interstitial H in a non-crystalline In-Ga-Zn mixed oxide (In:Ga:Zn = 1:3:2 by moles of metal), realization no. 1 of the 168-atom cell, electron chemical potential at the CBM, atomic reference ½H₂ / HISS (remark: a learned potential made the glass; not checked against measurements; includes a lasting rearrangement of the glass) / formation energy of a hydroxyl with two nearby trapped electrons at the most stable site in charge state -1 -0.37 eV
SiO₂, Si recoil, α-quartz type, PKA coordinated by 4 O, 180-atom supercell, 0 K, recoil direction [-0.76 1 -0.24 0.7], 9° from the direction to a bonded neighbor, impact parameter 0.2 Å with the O atom 1.6 Å ahead / r2SCAN molecular dynamics / maximum displacement of the primary knock-on atom after a recoil of 11.9 eV 0.67 Å / maximum displacement of the primary knock-on atom after a recoil of 14.3 eV 0.77 Å / maximum displacement of the primary knock-on atom after a recoil of 17.2 eV 0.85 Å / maximum displacement of the primary knock-on atom after a recoil of 20.6 eV 0.92 Å / maximum displacement of the primary knock-on atom after a recoil of 24.8 eV 0.92 Å / maximum displacement of the primary knock-on atom after a recoil of 27.1 eV 0.82 Å
Hf(MeCp)2Me(OMe) adsorbed on Ru(0001), with a full layer of H in fcc hollows, coverage 0.63 per nm², intact / rev-vdW-DF2 (remark: not checked against measurements) / adsorption energy E_ads (negative = exothermic) -0.71 eV
a single Mo adatom on Cu(111) with Al in a quarter of its top layer / transition-state theory on r2SCAN+rVV10 (remark: not checked against measurements; the added element's arrangement is assumed; only a scale, as the barrier is under 3 kT) / hopping rate per path in the easiest direction at 400 °C 6.4e+10 s⁻¹
CH₃CHC(O)CCHC* + O* → CH₂CHC(O)CCHC* + OH* on Mo(110) / r2SCAN+rVV10//rev-vdW-DF2 (remark: the same calculation in rev-vdW-DF2 missed its lab check) / E_act vs. separately adsorbed reactants 1.52 eV
OH-terminated a-HfO₂ (6.7 OH/nm² before exposure) after taking up 3.3 HCl/nm², surface unit cell of 1.20 nm² / r2SCAN+rVV10 (remark: a rebuilt layer, which a real surface needn't reach; from a provisional projection; one patch of a glass that a learned potential made) / bond-averaged Cl-Hf ICOHP for added Cl atoms with Hf coordination number 1 -3.84 eV / mean Cl-Hf bond order (ICOBI) for added Cl bonded to 1 Hf 0.59
F occupying the oxygen site in amorphous 2:1:3 In-Ga-Zn oxide, O site, first coordination shell in the undefected structure: 2 Zn (1.88, 1.92 Å) + 1 In (2.04 Å) / HISS (remark: a learned potential made the glass; not checked against measurements; one site in one model) / reaction energy for filling the oxygen vacancy with ½F₂ (charge state 0 → +1, Fermi level at the CBM, negative if favorable) -4.30 eV / reaction energy for filling the oxygen vacancy with ½F₂ (charge state +2 → +1, Fermi level at the CBM, negative if favorable) -5.00 eV
otherwise clean germanium(001)-2×1, strained by −3.0% in-plane, reaction Cl* + H* → HCl(g) (recombinative desorption) at the two atoms of one dimer (Ge-Cl and Ge-H), surface cell area 2.41 nm² / transition-state theory on r2SCAN+rVV10 (remark: this method missed its lab check on barriers; the products lie above the transition state) / log10(k/s⁻¹) at 300 °C -0.8 / log10(k/s⁻¹) at 400 °C 1.3 / log10(k/s⁻¹) at 500 °C 2.8
gaseous Ti(O)H⁻, triplet, anion of: hydridooxotitanium / ωB97X-D3(BJ) / Hirshfeld partial charge on titanium -0.16 e / Hirshfeld partial charge on oxygen -0.56 e / Hirshfeld partial charge on hydrogen -0.28 e / Hirshfeld spin on Ti 2.01 / Hirshfeld spin on O -0.04 / Hirshfeld spin on H 0.03
hafnon (HfSiO₄), migration of the W interstitial, path: the lowest for long-range travel along one line, charge +2 / r2SCAN (remark: the supercell may bias an open shell's anisotropy; not checked against measurements) / lowest eigenvalue of the saddle-point elastic dipole tensor relative to the orientation-averaged ground state (positive for lattice expansion) -3.2 eV / intermediate principal value of the saddle-point elastic dipole tensor relative to the orientation-averaged ground state (positive = expansive) 4.1 eV / largest principal value of the saddle-point elastic dipole tensor relative to the orientationally averaged ground-state dipole tensor (positive for lattice expansion) 11.3 eV
polar orthorhombic (Pca21) HfO₂ with Ca on 3.12% of the cation sites and Nb on 6.25% of the cation sites, stress-free, one Hf₂₉Nb₂CaO₆₄ SQS, monodomain, 1 = long axis, 3 = polarization direction with fluorite as the nonpolar reference / HSE06 (remark: not checked against measurements) / stiffness coefficient C44 95 GPa / stiffness coefficient C55 87 GPa / stiffness coefficient C66 130 GPa
InGaZnO₄ in the amorphous state, O atom (bonded to 1 In, 1 Ga and 1 Zn; 3.41 Å from the defect) at interstitial H (charge -1; as a hydroxyl; nearest metals Zn at 2.4 Å, Ga at 2.4 Å, Zn at 2.7 Å, In at 3.1 Å and In at 3.3 Å) / r2SCAN (remark: not checked against measurements; a learned potential made the glass; metals trap two of the electrons, and in HSE06 such forms are almost never as stable as charge +1; includes a lasting rearrangement of the glass; without the cell's charged background, about 0.2 eV higher per unit of positive charge; with the core hole its sign may differ) / initial-state O 1s core-level shift (CLS) from the mean O binding energy in the defect-free film -0.22 eV / ΔEB(O 1s, initial state) with respect to the same site in the defect-free cell 0.15 eV
γ-TiCu / r2SCAN (remark: not checked against measurements) / open Fermi surface sheets as a percentage of total Fermi surface area 100 %
silicon nitride wet-etch step in which two HF molecules cleave the Si-N bond of the model cluster Si(OH)₃-NHSiH₃ in water, associative mechanism, 3 additional explicit waters, preformed etchant complex at 1 mol/L / LC-ωPBE-D3(BJ)/SMD//B3LYP-D4 (remark: this method missed its lab check) / ΔG of the reactant complex vs. separated reactants (25 °C) 19.7 kJ/mol / activation free energy ΔG‡ from the isolated reactants to TS1 at 25 °C (H transfer with formation of the Si-F bond) 38.4 kJ/mol / ΔG(INT) vs. separated reactants (adduct, 25 °C) -5.5 kJ/mol / Gibbs free energy of TS2 (Si–N bond cleavage) relative to the separated reactants at 25 °C 7.1 kJ/mol / free energy of the product complex with respect to the isolated reactants at 25 °C -50.7 kJ/mol
gaseous SbS⁺, singlet, cation of: antimony monosulfide / ωB97X-D3(BJ) / Sb–S distance 2.108 Å
beta-Ga2O3 (C2/m), vacancy of Ga, charge +2, spin 3/2, on the Ga site with 4 O at a mean 1.84 Å, about C1 symmetry / PBEsol on HSE06 geometries (remark: a lower, rearranged state exists; the state is in doubt; the ground state is unsure) / total gallium spin population -0.03 electrons / total oxygen spin population 3.03 electrons